At the r2SCAN+rVV10 level, Au<sub>2</sub>CmBr<sub>5</sub> (Pmmn) shows a density of 7.31 g/cm^3, an energy relative to competing phases of 124 meV/atom and an E<sub>coh</sub> of 3.36 eV/atom.

At the DFT-r2SCAN level, GdIrO<sub>3</sub> (Cmcm) shows a density of 11.35 g/cm^3, an energy relative to competing phases of 94 meV/atom and an E<sub>coh</sub> of 6.15 eV/atom.

According to DFT-r2SCAN, Y<sub>2</sub>TiO<sub>2</sub>N<sub>2</sub> (R3m) has a density of 5.14 g/cm^3, an energy relative to competing phases of 115 meV/atom and an E<sub>coh</sub> of 6.71 eV/atom.

According to DFT-r2SCAN, FeRu (Pm-3m) (no spin) has a density of 10.83 g/cm^3, an E<sub>coh</sub> of 4.67 eV/atom and a DOS(E<sub>F</sub>) of 2.89 per eV per atom.

According to DFT-r2SCAN, Cu<sub>7</sub>MgRh<sub>6</sub>O<sub>14</sub> (P-1) has a density of 6.63 g/cm^3, an energy relative to competing phases of 92 meV/atom and an E<sub>coh</sub> of 4.49 eV/atom.

At the DFT-r2SCAN level, Al<sub>3</sub>C<sub>2</sub>N (P2<sub>1</sub>/m) shows a density of 2.96 g/cm^3, an energy relative to competing phases of 84 meV/atom and an E<sub>coh</sub> of 5.72 eV/atom.

At the r2SCAN+rVV10 level, CrMnAsF (P2/m) shows a density of 5.72 g/cm^3, an energy relative to competing phases of 86 meV/atom, an E<sub>coh</sub> of 4.02 eV/atom and a DOS(E<sub>F</sub>) of 0.23 per eV per atom.

According to DFT-r2SCAN, MoRh<sub>2</sub>Cu (C2/m) has a density of 11.10 g/cm^3, an energy relative to competing phases of 43 meV/atom, an E<sub>coh</sub> of 5.25 eV/atom and a DOS(E<sub>F</sub>) of 0.59 per eV per atom.

At the DFT-r2SCAN level, Sc2ZrTaN5 (P-1) shows a density of 6.38 g/cm^3, an energy relative to competing phases of 62 meV/atom and an E<sub>coh</sub> of 6.83 eV/atom.

According to r2SCAN+rVV10, SnCF8 (P31m) has a density of 2.95 g/cm^3, an energy relative to competing phases of 55 meV/atom and an E<sub>coh</sub> of 4.13 eV/atom.

According to DFT-r2SCAN, ScTaFe<sub>4</sub>Al<sub>2</sub> (P4/mmm) has a density of 7.48 g/cm^3, an energy relative to competing phases of 143 meV/atom, an E<sub>coh</sub> of 4.87 eV/atom and a DOS(E<sub>F</sub>) of 0.86 per eV per atom.

According to DFT-r2SCAN, CaMg3Nb5 (P3m1) has a density of 5.20 g/cm^3, an energy relative to competing phases of 413 meV/atom, an E<sub>coh</sub> of 4.01 eV/atom and a DOS(E<sub>F</sub>) of 1.04 per eV per atom.

According to DFT-r2SCAN, WRe<sub>2</sub>Os<sub>2</sub>C<sub>2</sub> (P6<sub>3</sub>/mmc) has a density of 19.07 g/cm^3, an energy relative to competing phases of 50 meV/atom, an E<sub>coh</sub> of 7.85 eV/atom and a DOS(E<sub>F</sub>) of 0.27 per eV per atom.

At the DFT-r2SCAN level, Bi<sub>2</sub>FeO<sub>5</sub> (P1) shows a density of 8.00 g/cm^3, an energy relative to competing phases of 67 meV/atom and an E<sub>coh</sub> of 4.21 eV/atom.

According to r2SCAN+rVV10, Mg5Te4S (I-4m2) has a density of 3.57 g/cm^3, an energy relative to competing phases of 38 meV/atom and an E<sub>coh</sub> of 3.34 eV/atom.

According to DFT-r2SCAN, La4Zn5P (Cmcm) has a density of 5.93 g/cm^3, an energy relative to competing phases of 49 meV/atom, an E<sub>coh</sub> of 3.27 eV/atom and a DOS(E<sub>F</sub>) of 0.92 per eV per atom.

According to DFT-r2SCAN, Ag2ScRuO5 (silver scandium ruthenium oxide) (C2/m) has a density of 6.39 g/cm^3, an energy relative to competing phases of 14 meV/atom, an E<sub>coh</sub> of 4.90 eV/atom and a DOS(E<sub>F</sub>) of 0.07 per eV per atom.

At the r2SCAN+rVV10 level, Sc4Te5 (P63/mmc) (no spin) shows a density of 5.40 g/cm^3, an E<sub>coh</sub> of 4.65 eV/atom and a DOS(E<sub>F</sub>) of 0.365 per eV per atom.

At the r2SCAN+rVV10 level, Sn4As2Se (R-3m) shows a density of 6.36 g/cm^3, an energy relative to competing phases of 68 meV/atom, an E<sub>coh</sub> of 3.37 eV/atom and a DOS(E<sub>F</sub>) of 0.29 per eV per atom.

At the DFT-r2SCAN level, Au2RuO3 (P21/c) shows a density of 11.30 g/cm^3, an energy relative to competing phases of 51 meV/atom, an E<sub>coh</sub> of 4.20 eV/atom and a DOS(E<sub>F</sub>) of 0.37 per eV per atom.

At the DFT-r2SCAN level, La<sub>2</sub>V<sub>2</sub>Ge<sub>3</sub> (Cmcm) shows a density of 6.52 g/cm^3, an energy relative to competing phases of 116 meV/atom, an E<sub>coh</sub> of 4.72 eV/atom and a DOS(E<sub>F</sub>) of 0.54 per eV per atom.

At the DFT-r2SCAN level, BeAl2SiN4 (I-42m) shows a density of 3.25 g/cm^3, an energy relative to competing phases of 50 meV/atom and an E<sub>coh</sub> of 5.82 eV/atom.

According to r2SCAN+rVV10, AlSnO<sub>2</sub> (P2<sub>1</sub>/c) has a density of 5.40 g/cm^3, an energy relative to competing phases of 71 meV/atom, an E<sub>coh</sub> of 5.63 eV/atom and a DOS(E<sub>F</sub>) of 0.07 per eV per atom.

At the r2SCAN+rVV10 level, BePtSe3 (beryllium platinum selenide) (R3m) shows a density of 7.51 g/cm^3, an energy relative to competing phases of 46 meV/atom, an E<sub>coh</sub> of 4.22 eV/atom and a DOS(E<sub>F</sub>) of 0.28 per eV per atom.

According to DFT-r2SCAN, Mg<sub>3</sub>MnScN<sub>4</sub> (P2<sub>1</sub>/m) has a density of 3.55 g/cm^3, an energy relative to competing phases of 84 meV/atom, an E<sub>coh</sub> of 4.58 eV/atom and a DOS(E<sub>F</sub>) of 0.07 per eV per atom.

At the DFT-r2SCAN level, LaCoC (P2<sub>1</sub>/c) shows a density of 7.46 g/cm^3, an energy relative to competing phases of 25 meV/atom, an E<sub>coh</sub> of 5.63 eV/atom and a DOS(E<sub>F</sub>) of 0.19 per eV per atom.

According to DFT-r2SCAN, Ti<sub>4</sub>FeC<sub>3</sub> (Pmma) has a density of 5.05 g/cm^3, an energy relative to competing phases of 131 meV/atom, an E<sub>coh</sub> of 6.49 eV/atom and a DOS(E<sub>F</sub>) of 0.36 per eV per atom.

According to r2SCAN+D4, nevskite (BiSe) has a density of 7.88 g/cm^3, an energy relative to competing phases of 5 meV/atom and a DOS(E<sub>F</sub>) of 0.06 per eV per atom. As measured, it has a density of 7.98 g/cm³.

At the DFT-r2SCAN level, Cs<sub>3</sub>Ca<sub>7</sub>Cl<sub>2</sub>F<sub>15</sub> (Cmcm) (without spin polarization) shows a density of 3.64 g/cm^3 and an E<sub>coh</sub> of 5.03 eV/atom.

At the DFT-r2SCAN level, Zr3Ir4Zn (Im-3m) shows a density of 13.68 g/cm^3, an energy relative to competing phases of 134 meV/atom, an E<sub>coh</sub> of 6.62 eV/atom and a DOS(E<sub>F</sub>) of 0.71 per eV per atom.

At the DFT-r2SCAN level, MnPd<sub>3</sub>Au<sub>5</sub> (Imm2) shows a density of 15.35 g/cm^3, an energy relative to competing phases of 10 meV/atom, an E<sub>coh</sub> of 3.83 eV/atom and a DOS(E<sub>F</sub>) of 0.31 per eV per atom.

According to r2SCAN+rVV10, Nb<sub>2</sub>S<sub>5</sub> (R-3m) has a density of 4.30 g/cm^3, an energy relative to competing phases of 212 meV/atom, an E<sub>coh</sub> of 5.00 eV/atom and a DOS(E<sub>F</sub>) of 0.60 per eV per atom.